alpha-quartz SiO2, complex formed by a silicon vacancy and a sulfur atom occupying an oxygen lattice site, charge state -2 / r2SCAN meta-GGA (remark: such values missed their lab check) / O 1s XPS binding energy shift from the pristine host (initial-state approximation, one atom 3.3 Å away from the defect center): -1.50 eV / O 1s XPS binding energy shift from the pristine host (initial-state approximation, one atom 3.5 Å away from the defect center): -2.64 eV / O 1s XPS binding energy shift from the pristine host (initial-state approximation, one atom 3.7 Å away from the defect center): -1.74 eV / O 1s XPS binding energy shift from the pristine host (initial-state approximation, one atom 4.3 Å away from the defect center): -1.35 eV / initial-state ΔEB(O 1s), defective minus perfect crystal, for a single atom 4.8 Å from the defect centre (lower signed value of 2 site types there): -2.01 eV / O 1s BE(defective) − BE(pristine), initial state only, single atom, higher-valued of 2 kinds of site at 4.8 Å from the defect centre: -1.93 eV
monoclinic HfO2 in P21/c, Bi on Hf's site, charge +1 / r2SCAN meta-GGA (remark: such values missed their lab check) / initial-state ΔEB(O 1s), defective minus perfect crystal, for a single atom 2.1 Å from the defect centre (lower signed value of 2 site types there): 0.76 eV / initial-state ΔEB(O 1s) w.r.t. perfect crystal (avg. of 2 atoms at r = 2.1 Å from defect center, higher-valued of 2 site types at this r): 0.85 eV / mean initial-state O 1s binding energy shift of 3 atoms at 2.2 Å from the defect centre, relative to the pristine crystal: 0.64 eV / O 1s XPS binding energy shift from the pristine host (initial-state approximation, one atom 2.3 Å away from the defect center): 0.40 eV / O 1s XPS binding energy shift from the pristine host (initial-state approximation, one atom 3.6 Å away from the defect center): 0.20 eV / O 1s XPS binding energy shift from the pristine host (initial-state approximation, one atom 4.4 Å away from the defect center): 0.27 eV